Calculated properties

At the r²SCAN level, an O atom (bonded to 1 Ga and 1 Zn; to 1 In, 1 Ga and 1 Zn without the defect; 2.34 Å from the defect) at interstitial H (charge -1; as a hydroxyl; nearest metals Ga at 2.5 Å, In at 2.8 Å, Zn at 3.1 Å, Ga at 3.2 Å and Zn at 5.4 Å) in InGaZnO4 in a low-density amorphous state at 5.24 g/cm³ (remark: not checked against measurements; a learned potential made the glass; it may ionize in a larger cell; metals trap two of the electrons, and in HSE06 such forms are almost never as stable as charge +1; includes a lasting rearrangement of the glass; without the cell's charged background, about 0.2 eV higher per unit of positive charge; with the core hole its sign may differ) shows an initial-state contribution to the O 1s binding energy shift from the average over O atoms in the defect-free film of -0.85 eV and a defect-induced initial-state shift in the O 1s binding energy of the same atom of -1.62 eV.